compound  system  theory  remark  isotropic ⁶⁹Ga hyperfine coupling a [MHz]  axial ⁶⁹Ga hyperfine coupling b (A∥ = a + 2b) [MHz]
gallium mononitride  In(Ga)–Ca(Ga), charge 0, spin 1/2, about C1 symmetry, nucleus: Ga with 4 N at 1.92 to 1.98 Å, 1.98 Å from the atom with the most spin  PBEsol on HSE06 geometries  the isotropic part lacks core polarization  -51.8  -1.94